{"formula": "SnTiMg₂O₆", "sg": "R3, #146", "xc": "r2SCAN meta-GGA", "largest component of the Pockels tensor [pm/V]": 9.28, "largest product of the cubed refractive index and the Pockels coefficient [pm/V]": 80.8, "highest n³r normalized by the relative permittivity in the field direction [pm/V]": 4.36}
{"formula": "CsBrO₃", "sg": "R3m, #160", "xc": "r2SCAN meta-GGA", "largest component of the Pockels tensor [pm/V]": 1.66, "largest product of the cubed refractive index and the Pockels coefficient [pm/V]": 6.37, "highest n³r normalized by the relative permittivity in the field direction [pm/V]": 1.31}
{"formula": "MoWBa₂O₈", "sg": "I-4, #82", "xc": "r2SCAN meta-GGA", "largest component of the Pockels tensor [pm/V]": 0.09, "largest product of the cubed refractive index and the Pockels coefficient [pm/V]": 0.55, "highest n³r normalized by the relative permittivity in the field direction [pm/V]": 0.07}
{"formula": "AlGa₃P₄", "sg": "I-42m, #121", "xc": "r2SCAN meta-GGA", "largest component of the Pockels tensor [pm/V]": 1.46, "largest product of the cubed refractive index and the Pockels coefficient [pm/V]": 38.2, "highest n³r normalized by the relative permittivity in the field direction [pm/V]": 3.50}
{"formula": "SnBeAg₂S₄", "sg": "I-4, #82", "xc": "r2SCAN meta-GGA", "largest component of the Pockels tensor [pm/V]": 5.85, "largest product of the cubed refractive index and the Pockels coefficient [pm/V]": 101, "highest n³r normalized by the relative permittivity in the field direction [pm/V]": 10.6}
{"formula": "Hf₃O₃N₂", "sg": "Cm, #8", "xc": "r2SCAN meta-GGA", "largest component of the Pockels tensor [pm/V]": 2.56, "largest product of the cubed refractive index and the Pockels coefficient [pm/V]": 29.5, "highest n³r normalized by the relative permittivity in the field direction [pm/V]": 2.04}
{"formula": "Zn₅Se₄S", "sg": "R3m, #160", "xc": "r2SCAN meta-GGA", "largest component of the Pockels tensor [pm/V]": 2.70, "largest product of the cubed refractive index and the Pockels coefficient [pm/V]": 41.6, "highest n³r normalized by the relative permittivity in the field direction [pm/V]": 4.48}
{"formula": "SnMgSr₂O₅", "sg": "Cmc2₁, #36", "xc": "r2SCAN meta-GGA", "largest component of the Pockels tensor [pm/V]": 2.41, "largest product of the cubed refractive index and the Pockels coefficient [pm/V]": 15.1, "highest n³r normalized by the relative permittivity in the field direction [pm/V]": 1.25}